Simulation summary

We ran r2SCAN+rVV10 on the reaction InI2* + F* + HI(g) → InI3* + HF(g) at a top In atom (originally bonded to 3 O and 3 F) on fluorinated bixbyite In2O3(111), with 3.4 F per nm² (1.78 nm² cell) (remark: not checked against measurements; a state may be metastable) and found that its ΔE of ligand uptake is -0.32 eV.
We ran RPBE on rescaled r2SCAN geometries on a self-supporting film (orientation (100), thickness 1.07 nm) of Al$_2$Sc in Fd$\bar{3}$m, no. 227 (11 atomic layers, symmetric Al termination) (remark: not checked against measurements) and found that its excess energy with respect to bulk at 0 K with metallic aluminum as the reference for surplus atoms is 0.260 eV atom⁻¹ and its surface energy per nominal area at 0 K (excess atoms referenced to Al metal) is 1.21 J m⁻².
When an N atom (bonded to 4 Ga at 1.91 to 1.96 Å; 3.2 Å from the defect's centre; 1.6 Å into the GaN from the interface at the Ga face (0001) of GaN) at an N vacancy with added O (charge +1; 1.6 Å into the GaN from the interface at the Ga face (0001) of GaN) in a stack of pseudomorphic Al0.25Ga0.75N on GaN(0001) is calculated with HSE06 ΔSCF (remark: atoms' shifts narrowly missed their lab check; one small model of the interface; the alloy is an ordered stand-in), the N 1s core-level shift relative to the same atom in the defect-free structure is 0.48 eV.
When an O atom (bonded to 2 Ga and 1 Zn; to 2 Ga and 2 Zn without the defect; 2.77 Å from the defect) at interstitial H (charge -1; as H on metal; nearest metals Ga at 1.6 Å, Zn at 2.2 Å, Zn at 2.6 Å, Ga at 3.1 Å and Ga at 3.2 Å) in amorphous 1:2:1 indium-gallium-zinc oxide is calculated with r2SCAN (remark: such values missed their lab check; a learned potential made the glass; usually not the lowest form at this charge; includes a lasting rearrangement of the glass), the NQCC C_Q for ¹⁷O is -4.44 MHz and the quadrupolar asymmetry parameter η$_Q$ is 0.65.
We ran LAK on r2SCAN geometries on an O atom (neighbours Ga at 1.77 Å (which has 4 O), Ga at 1.85 Å (3 O), Zn at 2.20 Å (5 O); 3.14 Å from the defect) at an O vacancy (charge 0; the missing O was bonded to 2 Ga and 2 Zn; nearest metals Ga at 1.6 Å, Ga at 1.8 Å, Zn at 2.5 Å, Zn at 2.6 Å and Zn at 2.8 Å) in a-Ga-Zn-O (cation ratio Ga:Zn = 2:1) (remark: such values missed their lab check; a learned potential made the glass) and found that its NQCC C_Q for ¹⁷O is -5.41 MHz and its quadrupolar asymmetry parameter η$_Q$ is 0.36.
We ran HSE06 on the S-Zr pair ($\mathrm{S_{O}}$–$\mathrm{Zr_{Si}}$) in α-quartz SiO$_2$ (charge -1, spin 1/2, about C1 symmetry, nucleus: Si with 4 O at 1.60 to 1.62 Å, 5.05 Å from the atom with the most spin) (remark: the isotropic part lacks core polarization) and found that its smallest-magnitude principal value of the ²⁹Si hyperfine tensor is -10.9 MHz, its ²⁹Si principal hyperfine coupling constant (intermediate in magnitude) is -11.0 MHz and its largest-magnitude principal value of the ²⁹Si hyperfine tensor is -12.5 MHz.
When Rh in place of one Si atom 5.0 Å below the Ni/Si-terminated NiSi(010) surface (axes b < a < c) is calculated with rev-vdW-DF2, the signed vertical distance of Rh above the clean slab's top atoms is -4.81 Å, the Rh displacement from the ideal lattice site is 0.33 Å, the nearest-neighbor Rh–Si distance is 2.41 Å, the nearest-neighbor Rh–Ni distance is 2.45 Å, the QTAIM charge of Rh is -0.43 e and the greatest distance moved by a host atom is 0.47 Å.
When N2 adsorbed on Ir(100) is calculated with optB88-vdW//rev-vdW-DF2 (remark: the same calculation in rev-vdW-DF2 missed its lab check), the E$_{ad}$ (negative = bound) is -0.68 eV and the formation energy (reference species: NH$_3$(g), H$_2$(g)) is 0.87 eV.
We ran r2SCAN+rVV10 on a free-standing (110) slab of tetragonal (P42/nmc) Hf$_{0.5}$Zr$_{0.5}$O$_2$ with 12 cation layers (indices defined for lattice constants 3.6, 3.6, 5.2 Å, hafnium and zirconium occupying alternate planes, nothing adsorbed) (remark: not checked against measurements; it may have no barrier to the lower form; only metastable) and found that its vertical distance from cation layer 1 to cation layer 2, counted from the surface and averaged over the upper and lower faces is 2.661 Å, its vertical distance from cation layer 2 to cation layer 3, counted from the surface and averaged over the upper and lower faces is 2.648 Å, its vertical distance from cation layer 3 to cation layer 4, counted from the surface and averaged over the upper and lower faces is 2.576 Å, its vertical distance from cation layer 4 to cation layer 5, counted from the surface and averaged over the upper and lower faces is 2.562 Å, its vertical distance from cation layer 5 to cation layer 6, counted from the surface and averaged over the upper and lower faces is 2.533 Å and its vertical distance from cation layer 6 to cation layer 7, counted from the surface and averaged over the upper and lower faces is 2.533 Å.
We ran optB86b-vdW on r2SCAN geometries on Pd diffusing by the vacancy mechanism in ZrN in Fm$\bar{3}$m, no. 225 (occupying the N lattice site, associated with a missing N atom) (remark: not checked against measurements; activation energies built on it missed their lab check) and found that its E$_m$ (3D) is 3.41 eV and its highest transition-state energy among the impurity hops, referenced to the ground-state impurity–vacancy complex is 2.55 eV.
When a Cl atom (in Cl5Si2; bonded to Si; one of 5 alike) of the adsorbed product of the step O-H* + Si2Cl6 → O-Si(SiCl3)Cl2* + HCl (SiCl3 = trichlorosilyl) on hydroxylated rutile SnO2(110), with 4.7 terminal OH and 4.7 bridging OH per nm² (coverage 0.78 per nm²) is calculated with r2SCAN ΔSCF on r2SCAN+rVV10 geometries (remark: its lab check passed, but had no case like this; the product may have lower forms), the Cl 2p3/2 binding energy (referenced to the vacuum level of the adsorbate-free surface, calibrated to one measured line) is 205.26 eV.
When an ordered monolayer of the carboxylic acid C12H24O3 (R-COOH → RCOO* + H*, R = 11-hydroxyundecyl, H* on a surface anion) on adsorbate-free monoclinic HfO$_2$(001) surface (molecular coverage 2.53 nm⁻², 2 per periodic cell) is calculated with rev-vdW-DF2 (remark: includes a rearrangement of the surface), the number of gauche torsions along the tails, N$_g$ is 0 per cell, the average number of bonds between adsorbate and surface, N$_b$ is 2 per molecule and the average length of the bonds between the molecule's oxygen and surface hafnium is 2.17 Å.
When gaseous AlCl2Br (name: bromodichloroaluminium) is calculated with G0W0@ωB97X-D3(BJ)//ωB97X-D3(BJ) (remark: not checked against measurements), the binding energy of the occupied level numbered 8 from the HOMO, degenerate sets counted once is 24.5 eV and the binding energy of the occupied level numbered 9 from the HOMO, degenerate sets counted once is 25.5 eV.
When N incorporated on the Te sublattice ($\mathrm{N_{Te}}$) in ZnTe (charge -1, Td symmetry, local vibrational mode: the 2nd highest of 2, mostly of atoms other than the defect's N) is calculated with r2SCAN, the harmonic vibrational frequency is 231 1/cm and the harmonic frequency calculated in the 64-atom host supercell with one k-point is 231 1/cm.
When the etch step (*N)2(*NH)SiF + HF(g) + HF(g) → (*N)(*NH)SiF2 + *NH + HF(g) (HF breaking the Si-N back bond (to *N), with a second HF as the proton's relay) on β-Si$_3$N$_4$(0001) terminated with 6.0 NH$_2$/nm² and 6.0 NH/nm² (in-plane supercell area: 1.50 nm2) is calculated with RPBE//r2SCAN+rVV10 (remark: r2SCAN+rVV10 missed its lab check on barriers; a barrierless path may exist; a better way to the gas may need less; a higher saddle may lie on the way; the saddle covers only part of the step), the overall barrier height with desorption, max(E$_j$ − E$_i$) for state j after state i is 1.93 eV.
When cleavage along a (10$\bar{1}$0) plane doped with Zn at Al sites in AlN in P6$_3$mc, no. 186 (WZ phase, Zn coverage of the plane 1.62 nm⁻² = 1 per 4 primitive surface cells, cell charge q = 0, interlayer distance at the cut 1.79 Å, both surfaces Al–N terminated) is calculated with HSE06 on r2SCAN geometries (remark: not checked against measurements; may depend on the slab's thickness), the segregation energy per Zn atom from the bulk to the relaxed fracture surface (negative for an embrittler) is -1.82 eV, the relative change in relaxed W$_{sep}$ vs. the pure crystal is -10.1 % and the relaxed cleavage energy (sum over both faces) is 4.20 J m⁻².
When the surface reaction AlH(CH$_3$)$_2$* → Al(CH$_3$)$_2$* + H* on NiAl (110), Al/Ni-terminated, carrying 3.7 Cp per nm² beforehand (periodic surface cell of 1.64 square nanometres) is calculated with RPBE//rev-vdW-DF2 (remark: the layer rearranges into a higher form than its reference, and a lower one may exist), the barrier height from the adsorbed reactant to the transition state is 0.23 eV.
When HfO$_2$:Ti (Pca2₁, Ti on 12.5% of cation sites) (film orientation (001), biaxial strain +2%, one Hf$_{28}$Ti$_4$O$_{64}$ SQS, switching path: uniform, polar ↔ spacer layer swap) is calculated with PBEsol (remark: not checked against measurements), the activation barrier for ferroelectric switching is 0.6 meV per formula unit, the ΔE between final and initial polarization states, E$_{final}$ − E$_{initial}$, with dopants kept on their original sites is -3.1 meV per formula unit and the c-axis spontaneous polarization, half the polarization change on switching is 40.4 μC/cm².
When the Si-Zn pair ($\mathrm{Si_{Al}}$–$\mathrm{Zn_{Al}}$) in α-Al$_2$O$_3$ (charge -1, spin 1/2, about C1 symmetry, nucleus: Al with 6 O at 1.84 to 1.97 Å, 3.37 Å from the atom with the most spin) is calculated with PBEsol on HSE06 geometries (remark: this charge is never the stable one; the isotropic part lacks core polarization), the isotropic hyperfine parameter a for ²⁷Al is 28.3 MHz and the b(²⁷Al) = (A$_∥$ − A$_{iso}$)/2 is 1.07 MHz.
When the reaction H2S(g) → SH* + H* (dissociative adsorption; SH goes to the Ga atom and H to the As atom) at two bonded surface atoms (bare Ga and bare As) on clean GaAs (110) (1.35 nm² simulation cell) is calculated with ωB97M-V//r2SCAN+rVV10 (remark: not checked against measurements), the adsorption energy prior to reaction, negative for binding is -0.76 eV and the ΔE$_{rxn}$ from the separated reactants to the product is -0.94 eV.
When an ordered monolayer of the phosphonic acid C12H27O3P (R-PO(OH)2 → RPO3* + H2, R = dodecyl) on pristine Ni(111) (molecular coverage 3.21 nm⁻², 1 per periodic cell) is calculated with rev-vdW-DF2, the number of gauche torsions along the tails, N$_g$ is 0 per cell, the average number of bonds between adsorbate and surface, N$_b$ is 4 per molecule and the average length of the bonds between the molecule's oxygen and surface nickel is 1.99 Å.
When the dissociation of Mo(C$_6$H$_6$)$_2$* into Mo(C$_6$H$_6$)* and C$_6$H$_6$* on Mo/N-terminated β-Mo$_2$N(001) is calculated with optB88-vdW//rev-vdW-DF2 (remark: this method puts whole depositions too far uphill; an adsorbed state has a lower form, perhaps behind a barrier), the reaction energy with each species adsorbed separately is -2.78 eV.
We ran ωB97X-D3(BJ) on the initial complex formed between SiH(CH$_3$)$_3$ and SiHCl in the gas phase en route to the insertion product CH$_3$SiH(CH$_3$)SiHClCH$_3$ (spin singlet) and found that its length of the Si–C bond that is cleaved in the reaction is 1.85 Å, its MBO of the Si–C bond that breaks in the reaction is 1.17, its silicon–silicon distance for the bond formed by the reaction is 2.96 Å, its Si–Si Mayer bond order (bond formed in the reaction) is 0.26, its distance between the Si and C atoms that become bonded in the reaction is 3.67 Å and its Mayer bond order (MBO) of the Si–C bond created during the reaction is 0.00.
We ran LAK on r2SCAN geometries on N-doped Si$_3$Ge (P-4m2, 0.521% of Si sites substituted, 1.9×10²⁰ cm⁻³) (ordered alloy, supercell with periodic neutral dopants, site neighbouring 4 Si, lattice constants from r2SCAN for the undoped host, m site, no spin-orbit) (remark: not checked against measurements) and found that its total magnetization per dopant atom is 1 Bohr magnetons, its N local moment is 0.06 Bohr magnetons and its spin magnetic moment on the atoms coordinating N is 0.26 Bohr magnetons.